orthorhombic La2CoFeSi4 (space group Amm2) was studied in PET-OMat-S (machine-learned potential), where its lowest zone-center optical phonon frequency (negative if imaginary) equals 106.9 cm-1.

Within DFT-r2SCAN, Ba2Lu2O5 (space group Ima2) (+1.5% biaxial strain in the (100) plane) is found to have a distance from barium to the furthest atom in its first coordination sphere of 2.974 angstrom and a relative change in the (100) interplanar spacing of -1.302 %.